compound	symmetry	method	result
Co2 Na5 O5	C2/c	r2SCAN+U	energy above hull 4 meV/atom; density 3.17 g/cm³
B4 Mg1 V1	P6/mmm	r²SCAN	interband ε2 (3 eV) 12; interband ε2 (5 eV) 6.4
P1 Ti1 V1	Pnma	r²SCAN	quadrupole coupling size (V) 3.72 MHz; highest NQR line (V) 0.797 MHz; field gradient Vzz (P) 1.77 ×10²¹ V/m²; field gradient's asymmetry (P) 0.16
La1 Pt1 Tl1	P6̄2m	r²SCAN	states at Fermi level with spin-orbit coupling 0.62 per eV per atom
Ge2 Pt1 Tm1	Immm	r²SCAN	resistivity times mean free path along worst axis 48.3 ×10⁻¹⁶ Ω m²
Ca2 Sr1 Zn4	Immm	r²SCAN	quadrupole coupling size (Ca) 0.387 MHz; highest NQR line (Ca) 0.079 MHz
Cu2 Mo1 Se4	I4̄2m	HSE	theoretical least direct gap 1.79 eV; theoretical band gap with spin-orbit coupling 1.52 eV
Cs3 H7 W1	Fmm2	r²SCAN	electron density of states mass 1.1 m_e; effective density of conduction states at 300 K 2.9e+19 per cm³; distance to the next conduction band of its spin 0.32 eV; hole mass 18 m_e; hole density of states mass 12 m_e; effective density of valence states at 300 K 1.1e+21 per cm³
AgCrP2S6	P2/c	r2SCAN+rVV10	largest spin moment within a sphere 2.70 μB
ScZr2P	Cmcm	r²SCAN	elastic constant (C11) 177 GPa; elastic constant (C12) 56.9 GPa; elastic constant (C13) 94.1 GPa; elastic constant (C22) 140 GPa; elastic constant (C23) 71.2 GPa; elastic constant (C33) 184 GPa
ordered Cs₀.₅Rb₀.₅BBr₄	P3̄	r2SCAN+rVV10	field gradient Vzz (Cs) 3.67 ×10²¹ V/m²; field gradient's asymmetry (Cs) 0.00; quadrupole coupling size (Cs) 0.304 MHz; highest NQR line (Cs) 0.065 MHz; field gradient Vzz (Rb) -1.13 ×10²¹ V/m²; field gradient's asymmetry (Rb) 0.00
In2NbBr4Cl2	C2/m	r2SCAN+rVV10	energy of formation -1.08 eV per atom
As3 Cd2 Cs1 Zn2	P4mm	r2SCAN+rVV10	distance to the next valence band 0.00 eV
Br6 Mn1 Na2	P2₁/c	r2SCAN+U+rVV10	energy above hull 71 meV/atom; density 4.07 g/cm³
Pd5 Pt2	C2/m	r²SCAN	sizes of spin moments (with spin-orbit coupling, Pd) 0.16 μB; sizes of spin moments (with spin-orbit coupling, Pt) 0.19 μB; net spin moment (with spin-orbit coupling) 1.13 μB per formula unit
ordered V₅Ge₁.₅Si₁.₅	Fmm2	r²SCAN	electrons per atom (filled shells, Si 3p) 3.1; band centre from the Fermi level (filled shells, Si 3p) -3.58 eV